Compound, Symmetry, Method, Remark, Energy of mixing from ZrTa3Si4Te4 and ZrTa3Ge4Te4 in the I4mm structure [meV/atom]
ZrTa3Si3GeTe4, Cm, SOGGA11, doubtful: it includes the strain energy of another functional's geometry, 1.809